With DFT-r2SCAN, we obtain for the (110) face of tetragonal In2GaTe3 (No. 139) (6.1 Å film) (remark: doubtful) a density of states within about 0.2 eV of the Fermi level of 0.348 states/eV per atom. With DFT-HSE06, we obtain for hexagonal PdPtGe (No. 186) a density of states within about 0.2 eV of the Fermi level of 0.247 states/eV per atom. Calculations on the (100) face of monoclinic Co2PtNi8 (No. 12) (12.3 Å film) with BEEF-vdW yield a density of states within about 0.2 eV of the Fermi level of 1.380 states/eV per atom, a spin polarisation near the Fermi level of -76.18 % and a largest spin moment on one atom of 2.010 μB. With DFT-HSE06, we obtain for a (110) film of YSi2 (about 8 Å thick) a density of states within about 0.2 eV of the Fermi level of 0.367 states/eV per atom. Calculations on the (100) surface of BaPdSn3 (I4mm) (9.8 Å film) with DFT-HSE06 (remark: doubtful) yield a density of states within about 0.2 eV of the Fermi level of 0.344 states/eV per atom. Calculations on tetragonal ordered Zr0.2Ti0.8 (No. 87) with DFT-HSE06 yield a density of states within about 0.2 eV of the Fermi level of 0.904 states/eV per atom. Calculations on the (001) face of cubic TaGe (No. 198) (10.2 Å film) with DFT-PBEsol yield a density of states within about 0.2 eV of the Fermi level of 0.425 states/eV per atom. Calculations on the (001) face of orthorhombic MgScGa (No. 62) (8.3 Å film) with DFT-PBEsol yield a density of states within about 0.2 eV of the Fermi level of 1.029 states/eV per atom.